When zinc interstitial close to the amorphous HfO2/amorphous In3GaZn2O8 interface (2.7 Å into the amorphous In3GaZn2O8 from interface 2, bonded to 4 O at charge +2, Fermi level at the VBM of amorphous In3GaZn2O8, against hcp Zn) is calculated with r2SCAN meta-GGA (remark: one site in one model; includes a wider rearrangement of the stack; the defect moves or rebonds away from this site; not checked against measurements), the formation energy of the +2 charge state is -3.47 eV.

We ran HISS on an O-vacancy defect near the HfO2(100) (orthorhombic)/Al2O3 (amorphous) interface (5.1 Å into the amorphous Al2O3 from interface 2, at a site bonded to 3 Al, Fermi level at the VBM of orthorhombic HfO2, against O2 molecules) (remark: one site in one model; not checked against measurements) and found that its formation energy of the +1 charge state is 2.91 eV and its formation energy of the 0 charge state is 6.90 eV.

When CF3C(O)2CC(CF3)O_ads on iridium (100) is calculated with r²SCAN+rVV10//rev-vdW-DF2 (remark: the same calculation in rev-vdW-DF2 missed its lab check), the formation energy (gas-phase reference states: H2O, CH4, HF, H2) is 9.42 eV.

When HCO adsorbed on the Rh(211) surface precovered with 9.4 × 10^14 CO/cm² (surface cell area 1.07 nm²) is calculated with optB88-vdW//rev-vdW-DF2 (remark: the same calculation in rev-vdW-DF2 missed its lab check on clean surfaces), the reaction energy to form it from the gases CH4, H2O and H2 is 1.70 eV and the ΔE_ads relative to the clean surface (positive = weaker adsorption) is 0.64 eV.

We ran rev-vdW-DF2 on CH3CH2O_ads on platinum (111) (remark: this method missed its lab check) and found that its reaction energy to form it from the gases CH4, H2O and H2 is 1.89 eV.

When CH adsorbed on Al-terminated γ-TiAl(110) precovered with 15.3 Al per nm² (surface cell area 1.37 nm²) is calculated with RPBE//rev-vdW-DF2 (remark: the same calculation in rev-vdW-DF2 missed its lab check on clean surfaces), the energy of formation from CH4(g) and H2(g) is 1.53 eV and the ΔE_ads relative to the clean surface (positive = weaker adsorption) is 0.40 eV.

We ran r²SCAN+rVV10//rev-vdW-DF2 on Ir(C2H4)2Cp adsorbed on Si-terminated IrSi(011) (axes b < a < c) (remark: the same calculation in rev-vdW-DF2 missed its lab check) and found that its formation energy (against Ir(C2H4)2Cp(g)) is -2.23 eV.

When SiH3 on EtCp-precovered (1.9 nm⁻²) Ni/Si-terminated NiSi(111) (surface cell area 1.54 nm²) is calculated with RPBE//rev-vdW-DF2 (remark: the same calculation in rev-vdW-DF2 missed its lab check on clean surfaces), the energy of formation from SiH4(g) and H2(g) is -0.49 eV.